First-principles data

With PET-OMat-S (machine-learned potential), we obtain for CdZnMo2O8 (P2) (+0.8% biaxial strain in the (100) plane) a cell volume per atom of 12.4 A^3/atom.

Calculations on rhombohedral HfTa₂MoC₄ (No. 160) with MACE-MPA-0 (machine-learned potential) yield a cell volume per atom of 11.3 A^3/atom.

Calculations on monoclinic In₃Ga₂AlP₆ (No. 8) with HSE06@PBE yield a calculated minimum direct band gap of 1.975 eV.

Calculations on cubic Ni₇Ru (No. 225) with DFT (PBEsol) (remark: without LO-TO splitting) yield a highest optical phonon frequency at Γ of 307 cm-1.